Computed values

MgTlSbCl6 (P312)
functional: DFT (PBEsol)
mean atomic volume: 30 Å³/atom

ScAl2N3 (I-4m2, No. 119), under uniaxial strain of +1% in the [001] direction
functional: DFT (PBEsol)
mean atomic volume: 12 Å³/atom

Pb3CdSe4 (C2/m, No. 12), -1.5% (010) biaxial strain
functional: GFN1-xTB (tight binding)
mean atomic volume: 25 Å³/atom

RbYO2 (P63/mmc, No. 194)
functional: r2SCAN meta-GGA
mean atomic volume: 17 Å³/atom